Simulation summary

Calculations on a freestanding HfO2 membrane with (111) faces and 5 cation layers, derived from the polar oIII polymorph (Pca2_1) (polar c axis, -3% in-plane biaxial strain, unpassivated, face labels refer to the polarization before relaxation) with r2SCAN+rVV10 (remark: not checked against measurements; the film left that phase as it relaxed, and what it became depends on the search) yield an avg. cation Bader charge, cation layer no. 1 from positive polar face of 2.67 e, an avg. cation Bader charge, cation layer no. 2 from positive polar face of 2.68 e, an avg. cation Bader charge, cation layer no. 3 from positive polar face of 2.68 e, an avg. cation Bader charge, cation layer no. 4 from positive polar face of 2.68 e and an avg. cation Bader charge, cation layer no. 5 from positive polar face of 2.67 e. With r2SCAN+rVV10, we obtain for a free-standing (-111) film of 5 cation layers cut from monoclinic (P21/c) ZrO2 (with 2 × (O replaced by NH) on each face per 44 Å² cell) (remark: not checked against measurements) an average Bader charge on the cations of cation plane 1, counting inwards from the surface (mean of the two sides) of 2.60 e, an average Bader charge on the cations of cation plane 2, counting inwards from the surface (mean of the two sides) of 2.66 e and an average Bader charge on the cations of cation plane 3, counting inwards from the surface (mean of the two sides) of 2.67 e. With r2SCAN+rVV10, we obtain for a freestanding Hf0.5Zr0.5O2 membrane with (101) faces and 12 cation layers, derived from the polar oIII polymorph (Pca2_1) (polar c axis, layer-by-layer Hf/Zr ordering, coverage of 3 H2O on each face with 1 H⁺ relocated from the positive to the negative face, both per 37 Å²) (remark: not checked against measurements) an avg. cation Bader charge, cation layer no. 1 from positive polar face of 2.66 e, an avg. cation Bader charge, cation layer no. 2 from positive polar face of 2.67 e, an avg. cation Bader charge, cation layer no. 3 from positive polar face of 2.67 e, an avg. cation Bader charge, cation layer no. 4 from positive polar face of 2.67 e, an avg. cation Bader charge, cation layer no. 5 from positive polar face of 2.67 e and an avg. cation Bader charge, cation layer no. 6 from positive polar face of 2.67 e. Calculations on a freestanding (100) film of cubic-phase CeO2 (fluorite, space group Fm-3m) with a thickness of 6 cation layers (1 H2O(ads) per side per cell, cell area 29 Å²) with r2SCAN+rVV10 (remark: not checked against measurements) yield an average Bader charge on the cations of cation plane 1, counting inwards from the surface (mean of the two sides) of 2.37 e, an average Bader charge on the cations of cation plane 2, counting inwards from the surface (mean of the two sides) of 2.38 e and an average Bader charge on the cations of cation plane 3, counting inwards from the surface (mean of the two sides) of 2.38 e. Calculations on I41/amd TiO2 (anatase) as a freestanding (100) slab 8 cation layers thick ((2×1) surface cell of 72 Å², 7 H2O adsorbed per side) with r2SCAN+rVV10 (remark: not checked against measurements) yield an average Bader charge on the cations of cation plane 1, counting inwards from the surface (mean of the two sides) of 2.35 e, an average Bader charge on the cations of cation plane 2, counting inwards from the surface (mean of the two sides) of 2.36 e, an average Bader charge on the cations of cation plane 3, counting inwards from the surface (mean of the two sides) of 2.36 e and an average Bader charge on the cations of cation plane 4, counting inwards from the surface (mean of the two sides) of 2.36 e. With r2SCAN+rVV10, we obtain for a free-standing (0001) film of 6 cation layers cut from wurtzite (P63mc) ZnO (2×2 cell, with 2 × (Cl⁻ added on the positive face and H⁺ added on the negative face) per 36 Å² cell) (remark: not checked against measurements) an avg. cation Bader charge, cation layer no. 1 from positive polar face of 1.26 e, an avg. cation Bader charge, cation layer no. 2 from positive polar face of 1.27 e, an avg. cation Bader charge, cation layer no. 3 from positive polar face of 1.27 e, an avg. cation Bader charge, cation layer no. 4 from positive polar face of 1.27 e, an avg. cation Bader charge, cation layer no. 5 from positive polar face of 1.27 e and an avg. cation Bader charge, cation layer no. 6 from positive polar face of 1.27 e.